{"compound": "ScAgAl", "space_group": "P-6m2", "system": "Ag 3d5/2 core level", "method": "DFT-HSE06", "Fermi-level-referenced binding energy (BE) [eV]": 366.76}
{"compound": "skutterudite PrRu4Sb12", "system": "Ru 3d photoelectron line, reference: ruthenium, in space group 194", "method": "DFT-r2SCAN", "Fermi-level-referenced binding energy (BE) [eV]": 278.81, "shift in binding energy [eV]": -1.19, "ΔBE (initial-state contribution) [eV]": -1.43, "final-state contribution to the core-level shift [eV]": 0.24}
{"compound": "A15 V3Co", "system": "V 2p photoelectron line, reference: vanadium, in space group 229", "method": "DFT-r2SCAN", "Fermi-level-referenced binding energy (BE) [eV]": 512.56, "shift in binding energy [eV]": 0.46, "ΔBE (initial-state contribution) [eV]": 0.34, "final-state contribution to the core-level shift [eV]": 0.12}
{"compound": "211 MAX phase Ti2AlC", "system": "Ti 2p photoelectron line, reference: titanium, in space group 194", "method": "DFT-r2SCAN", "Fermi-level-referenced binding energy (BE) [eV]": 453.80, "shift in binding energy [eV]": 0.00, "ΔBE (initial-state contribution) [eV]": -0.27, "final-state contribution to the core-level shift [eV]": 0.28}